Simulation summary

Q: What does HSE06-D3(BJ)//r²SCAN+rVV10 give for the etch step (*NH)2(*O)SiF + HCl(g) → (*NH)(*O)SiClF + *NH2 (HCl breaking the Si-N back bond) on amorphous Si2N2O with surface concentrations [NH2] = 1.7 nm⁻², [OH] = 3.4 nm⁻² and [NH] = 3.4 nm⁻² (before its 1.71 Å bond breaks, the reacting Si has bonded neighbors F at 1.59 Å, O at 1.64 Å and N at 1.69 and 1.71 Å, simulation cell area 1.18 nm²) (remark: not checked against measurements; its edge-sharing tetrahedra may be unusually reactive; one patch of a glass that a learned potential made; one site of one small amorphous model; the surface is metastable, as it has a lower form)?
A: The energy change on forming the product from the separated reactants is -0.66 eV.

Q: What does RPBE//rev-vdW-DF2 give for the reaction Al(dmap)Cl* → Al(dmap)* + Cl* on Al/Cu-terminated θ-CuAl2(101) (dmap: 1-dimethylamino-2-propoxide) (remark: this method puts whole depositions too far uphill)?
A: The reaction energy at infinite separation of the adsorbed species is 0.24 eV.

Task: estimate the RPBE//rev-vdW-DF2 result for the splitting of CHCN* into CH* and CN* on the (010) face of NiSi terminated by nickel and silicon (b the shortest axis, c the longest) (remark: not checked against measurements).
Answer: reaction energy at infinite separation of the adsorbed species -0.09 eV

Q: What does rev-vdW-DF2 give for CH2CC* → CHCC* + H* on Co/Si-terminated CoSi2(110) (remark: not checked against measurements)?
A: The reaction energy at infinite separation of the adsorbed species is 0.01 eV.

Q: What does r²SCAN+rVV10//rev-vdW-DF2 give for O2(ads) → 2 O(ads) on Ir(211) with 9.1 preadsorbed O atoms per nm² (supercell area of 1.09 nm²) (remark: not checked against measurements; the layer rearranges into a higher form than its reference, and a lower one may exist; the layer has a lower arrangement that the search missed; the search may have missed a lower arrangement of the layer)?
A: The reaction energy at infinite separation of the adsorbed species is -1.35 eV.

Q: What does RPBE//rev-vdW-DF2 give for the dissociation of adsorbed CH3OH into adsorbed CH2OH and H on O-precovered Mo(110) (8.0 O atoms per nm²) (supercell area of 1.12 nm²) (remark: not checked against measurements)?
A: The reaction energy at infinite separation of the adsorbed species is 0.37 eV.

Q: What does HSE06-D3(BJ)//r²SCAN+rVV10 with a CCSD(T) cluster correction give for the reaction O-AlMe(OiPr)* + N2H4 → O-Al(OiPr)(NHNH2)* + CH4 (co-reactant's ligand exchange; following O-H* + AlMe2(OiPr) → O-AlMe(OiPr)* + CH4; the grafted Al is bonded to one O and one OH of the surface) on α-cristobalite SiO2(101) slab with 4.9 single Si–OH groups per square nanometer of surface (cell area 1.63 nm²) (remark: not checked against measurements)?
A: The reaction energy with reactants and products at infinite separation is -0.71 eV, the energy of the adsorbed products relative to the separated reactants, prior to desorption is -0.88 eV and the desorption energy of the gaseous byproduct is 0.17 eV.

Task: estimate the r²SCAN+rVV10//rev-vdW-DF2 result for the surface reaction ZrI4* → ZrI3* + I* on aluminum-terminated D023-ZrAl3(110) (remark: this method puts whole depositions too far uphill).
Answer: reaction energy at infinite separation of the adsorbed species 0.09 eV

Task: estimate the rev-vdW-DF2//r²SCAN+rVV10 result for the reaction CH3* + H* → CH4(g) (recombinative desorption) at an adatom and the nearest rest atom (Ge-CH3 and Sn-H) on Ge(111)-2×2 with adatoms, otherwise clean (1.66 nm² supercell) (remark: not checked against measurements).
Answer: reaction energy ΔEr to the isolated products -0.48 eV, reaction energy with products still adsorbed -0.57 eV and desorption energy E_des (gaseous product) 0.09 eV

Task: estimate the r²SCAN+rVV10 result for the reaction Sn-O + NH3 → Sn-NH2 + H-O of one molecule with one Sn-O bond in a-SnO2 (lowest obtained in a survey of bonds of the same type) (remark: this method missed its lab check on reaction energies; a learned potential made the glass; the search is unsure in glasses with a metal).
Answer: ΔrE relative to the infinitely separated molecule and glass, negative if exoergic -0.95 eV

Task: estimate the r²SCAN+rVV10//rev-vdW-DF2 result for the elementary step CH2CHCH2* + * → CH2CHCH* + H* on NiAl(100) with Al termination (remark: not checked against measurements).
Answer: reaction energy at infinite separation of the adsorbed species 0.04 eV

Q: What does RPBE//rev-vdW-DF2 give for the decomposition of SiH3Br* into SiH2Br* and H* over Si/Ti-terminated TiSi2(131) in the C54 phase (lattice constants ordered a < b < c) (remark: not checked against measurements)?
A: The reaction energy at infinite separation of the adsorbed species is -0.26 eV.